TiNb2Ga (space group P42/mmc) by r²SCAN+D3(BJ)-ATM+SOC → mean density of states in a window of roughly ±0.2 eV centred on EF 1.240 states/eV per atom
TiNbP2 (space group P-3m1) by PBEsol → mean density of states in a window of roughly ±0.2 eV centred on EF 0.722 states/eV per atom, average Fermi velocity 3.134 10⁵ m/s, Voigt–Reuss–Hill shear modulus 101.5 GPa, Hill-averaged Young's modulus 253.2 GPa, elastic constant C11 236.7 GPa, elastic constant C12 81.48 GPa
Mg2ScZrAu2Cu2 (space group P-4m2) by rSCAN → mean density of states in a window of roughly ±0.2 eV centred on EF 0.556 states/eV per atom
niobium tungsten sulfide NbWS4 (space group C2/m) by rVV10 → mean density of states in a window of roughly ±0.2 eV centred on EF 0.539 states/eV per atom, Voigt–Reuss–Hill shear modulus 31.24 GPa, Hill-averaged Young's modulus 77.72 GPa, Hill-averaged Poisson ratio 0.244
intermetallic Ag3Al5 (space group P2/m) by r²SCAN+SOC → mean density of states in a window of roughly ±0.2 eV centred on EF 0.290 states/eV per atom
intermetallic TaZrMo4 (space group F-43m), using the HfZrMo4 cell parameters by HSE06 → mean density of states in a window of roughly ±0.2 eV centred on EF 0.430 states/eV per atom
intermetallic CoAl7 (space group P2/m), using the AgAl7 cell parameters by WC → mean density of states in a window of roughly ±0.2 eV centred on EF 0.513 states/eV per atom
LaRhAsF (space group P4/nmm) by r²SCAN+SOC → mean density of states in a window of roughly ±0.2 eV centred on EF 0.423 states/eV per atom
Pd3Au (space group I4/mmm) by optB88-vdW → mean density of states in a window of roughly ±0.2 eV centred on EF 1.672 states/eV per atom, average Fermi velocity 2.274 10⁵ m/s
α-ditungsten carbide (space group P-3m1) by BEEF-vdW → mean density of states in a window of roughly ±0.2 eV centred on EF 0.498 states/eV per atom, average Fermi velocity 6.589 10⁵ m/s
intermetallic Ta5Rh (space group P4/mmm), (001) biaxial strain, ε = +2% by r2SCAN → mean density of states in a window of roughly ±0.2 eV centred on EF 0.788 states/eV per atom, strain energy per atom 13.27 meV atom⁻¹, mean in-plane normal stress in the tension-positive convention 5.796 GPa
intermetallic Pt2CuAl (space group P4/mmm) by HSE06 → mean density of states in a window of roughly ±0.2 eV centred on EF 0.158 states/eV per atom, average Fermi velocity 7.801 10⁵ m/s